| Formula | Space group | Method | Formation energy per atom [eV atom⁻¹] | experiment |
|---|---|---|---|---|
| Co7Sn8 | P2/m | r2SCAN | 0.08 | - |
| Y3Pd2Ga4 | C2/m | r2SCAN | -0.89 | - |
| PdAuBi | I4mm | r2SCAN | -0.09 | - |
| ScVAl | Imma | r2SCAN | -0.34 | - |
| Sr2ScNi9 | R-3m | r2SCAN | -0.05 | - |
| CoNi3Zn | P21/m | r2SCAN | -0.04 | - |
| Ra3PbO4 | C2/m | r2SCAN | -2.25 | - |
| Hf2ZrCo4As4 | Pm | r2SCAN | -0.65 | - |
| BaCu3Si2 | C2/m | r2SCAN | -0.23 | - |
| RbSrAsCl6 | P312 | r2SCAN+rVV10 | -1.82 | - |
| rock-salt EuSe | - | r2SCAN+rVV10 | -2.35 | formation enthalpy -2.334 eV/atom (298 K) |
| FrBaVSe4 | P21/m | r2SCAN+rVV10 | -1.48 | - |